DFT results

- vacant Ge site near the interface between a SiO2 layer and the underlying Si0.5Ge0.5(001) held at the in-plane lattice constant of Si, 9.1 Å into the Si0.5Ge0.5 from interface 2, at a site bonded to 2 Ge + 2 Si: r²SCAN (remark: one site in one model; one charge is only metastable; not converged with the cell's size; the same calculation in HSE06 missed its lab check) E(0/-1) − EV, with EV of Si0.5Ge0.5 -0.06 eV